Calculated properties

Cr6CdGe in Pm-3, +0.8% biaxial strain in the (001) plane
functional: GGA-PBEsol
near-Fermi-level density of states (DOS, window half-width ≈ 0.2 eV): 0.699 states/eV per atom
E_strain: 1.892 meV/atom
average in-plane normal stress (+ tensile, − compressive): 3.211 GPa

orthorhombic ordered TaGa0.5Al0.5 in Cmmm
functional: r²SCAN
near-Fermi-level density of states (DOS, window half-width ≈ 0.2 eV): 0.371 states/eV per atom
mean Fermi velocity ⟨v_F⟩: 6.061 10⁵ m/s

CsCl-type LaHg in Pm-3m, +3% biaxial strain in the (001) plane, other dimensions held
functional: GGA-PBEsol
near-Fermi-level density of states (DOS, window half-width ≈ 0.2 eV): 1.455 states/eV per atom
mean Fermi velocity ⟨v_F⟩: 3.113 10⁵ m/s
E_strain: 18.18 meV/atom
average in-plane normal stress (+ tensile, − compressive): 3.235 GPa

rhombohedral NbW4 in R-3m
functional: GGA-PBEsol
near-Fermi-level density of states (DOS, window half-width ≈ 0.2 eV): 0.398 states/eV per atom